{"compound": "Cu2Ge5Te4Se8", "space_group": "I-4", "method": "r²SCAN", "ρ [g/cm^3]": 5.16, "cohesive energy per atom [eV/atom]": 3.17, "DOS at the Fermi level [per eV per atom]": 0.342}
{"compound": "AsIrLa", "space_group": "I41md", "method": "r2SCAN+rVV10", "ρ [g/cm^3]": 10.26, "decomposition energy ΔEd (compound minus competing phases) [meV atom⁻¹]": 66, "cohesive energy per atom [eV/atom]": 6.12, "DOS at the Fermi level [per eV per atom]": 0.51}
{"compound": "AlGePr", "space_group": "I41md", "method": "r²SCAN", "ρ [g/cm^3]": 5.88, "decomposition energy ΔEd (compound minus competing phases) [meV atom⁻¹]": -70, "DOS at the Fermi level [per eV per atom]": 0.06}
{"compound": "Cu2O5Sr2", "space_group": "Pmmm", "method": "r²SCAN", "ρ [g/cm^3]": 5.71, "cohesive energy per atom [eV/atom]": 4.58, "DOS at the Fermi level [per eV per atom]": 0.418}
{"compound": "Zn3(BO3)(PO4)", "space_group": "P-6", "method": "r²SCAN", "ρ [g/cm^3]": 4.35, "decomposition energy ΔEd (compound minus competing phases) [meV atom⁻¹]": 1, "cohesive energy per atom [eV/atom]": 4.91, "measured": "density 4.33 g/cm³ (β, hexagonal, experimental)"}
{"compound": "SrBeSi", "space_group": "P63/mmc", "method": "r²SCAN", "ρ [g/cm^3]": 3.19, "decomposition energy ΔEd (compound minus competing phases) [meV atom⁻¹]": 42, "cohesive energy per atom [eV/atom]": 3.75, "DOS at the Fermi level [per eV per atom]": 0.21}
{"compound": "LiZnVO4", "space_group": "R3", "method": "r²SCAN", "ρ [g/cm^3]": 3.43, "decomposition energy ΔEd (compound minus competing phases) [meV atom⁻¹]": -20, "cohesive energy per atom [eV/atom]": 5.05, "measured": "LiZnVO4 (spinel, Fd-3m): density 4.34 g/cm³ (high-pressure spinel form, X-ray density)"}
{"compound": "GeNa2O6Te", "space_group": "P21/c", "method": "r²SCAN", "ρ [g/cm^3]": 5.50, "cohesive energy per atom [eV/atom]": 4.11}
{"compound": "Al2LiPt", "space_group": "Fm-3m", "method": "GGA-PBE", "ρ [g/cm^3]": 7.53, "decomposition energy ΔEd (compound minus competing phases) [meV atom⁻¹]": -114, "cohesive energy per atom [eV/atom]": 4.32, "DOS at the Fermi level [per eV per atom]": 0.25}
{"compound": "chalcopyrite-type P2SnZn", "method": "r2SCAN+rVV10", "ρ [g/cm^3]": 4.56, "decomposition energy ΔEd (compound minus competing phases) [meV atom⁻¹]": -31, "cohesive energy per atom [eV/atom]": 3.32, "measured": "density 4.53 g/cm³ (chalcopyrite, from lattice constants)"}
{"compound": "Cd3I2", "space_group": "P-3m1", "method": "r2SCAN+rVV10", "ρ [g/cm^3]": 5.26, "decomposition energy ΔEd (compound minus competing phases) [meV atom⁻¹]": 207, "cohesive energy per atom [eV/atom]": 1.60}
{"compound": "SiTeTh", "space_group": "Pmma", "system": "non-spin-polarized", "method": "r²SCAN", "ρ [g/cm^3]": 7.85, "cohesive energy per atom [eV/atom]": 5.31, "DOS at the Fermi level [per eV per atom]": 0.127, "measured": "SiTeTh (tetragonal): density 8.07 g/cm³ (powder, calculated from X-ray cell)"}
{"compound": "O8P2Zn3", "space_group": "P-1", "method": "r2SCAN+rVV10", "ρ [g/cm^3]": 4.49, "decomposition energy ΔEd (compound minus competing phases) [meV atom⁻¹]": 6, "cohesive energy per atom [eV/atom]": 4.85, "measured": "O8P2Zn3 (phase not stated): density 3.83 g/cm³"}
{"compound": "As5Mg2Zr3", "space_group": "C2/m", "method": "r²SCAN", "ρ [g/cm^3]": 5.61, "decomposition energy ΔEd (compound minus competing phases) [meV atom⁻¹]": 33, "cohesive energy per atom [eV/atom]": 4.53, "DOS at the Fermi level [per eV per atom]": 0.24}
{"compound": "Co2SiV", "space_group": "F-43m", "method": "r²SCAN", "ρ [g/cm^3]": 7.11, "cohesive energy per atom [eV/atom]": 4.89, "DOS at the Fermi level [per eV per atom]": 0.882}
{"compound": "Cu2Ga5V", "space_group": "I4/mmm", "method": "r²SCAN", "ρ [g/cm^3]": 7.69, "decomposition energy ΔEd (compound minus competing phases) [meV atom⁻¹]": 139, "cohesive energy per atom [eV/atom]": 3.39, "DOS at the Fermi level [per eV per atom]": 0.31}
{"compound": "CaH11Y3", "space_group": "R3m", "method": "r²SCAN", "ρ [g/cm^3]": 3.60, "decomposition energy ΔEd (compound minus competing phases) [meV atom⁻¹]": 3, "cohesive energy per atom [eV/atom]": 3.38}
{"compound": "BH2", "space_group": "I41", "method": "r2SCAN+rVV10", "ρ [g/cm^3]": 1.00, "cohesive energy per atom [eV/atom]": 3.55}
{"compound": "BaAl4", "space_group": "I4/mmm", "method": "r2SCAN+rVV10", "ρ [g/cm^3]": 3.48, "decomposition energy ΔEd (compound minus competing phases) [meV atom⁻¹]": -104, "cohesive energy per atom [eV/atom]": 3.73, "DOS at the Fermi level [per eV per atom]": 0.23, "measured": "density 3.54 g/cm³ (X-ray density)"}
{"compound": "FTl", "space_group": "P4/nmm", "method": "r2SCAN+rVV10", "ρ [g/cm^3]": 9.12, "cohesive energy per atom [eV/atom]": 3.51, "measured": "FTl (Pbcm): cohesive energy 582 kJ/mol (heats of formation); FTl (orthorhombic, Pbcm): density 8.36 g/cm³"}
{"compound": "Na5C2H3Cl5", "space_group": "P2/m", "system": "no spin", "method": "r²SCAN", "ρ [g/cm^3]": 2.04, "cohesive energy per atom [eV/atom]": 3.70}
{"compound": "BaF12Sb2", "space_group": "P-1", "method": "r2SCAN+rVV10", "ρ [g/cm^3]": 4.86, "decomposition energy ΔEd (compound minus competing phases) [meV atom⁻¹]": -52, "cohesive energy per atom [eV/atom]": 4.17}
{"compound": "AlLiS2", "space_group": "P3m1", "method": "r²SCAN", "ρ [g/cm^3]": 2.36, "decomposition energy ΔEd (compound minus competing phases) [meV atom⁻¹]": 103, "cohesive energy per atom [eV/atom]": 4.14}
{"compound": "Ba2Pt", "space_group": "R-3m", "method": "GGA-PBE", "ρ [g/cm^3]": 5.68, "cohesive energy per atom [eV/atom]": 3.77, "DOS at the Fermi level [per eV per atom]": 0.47}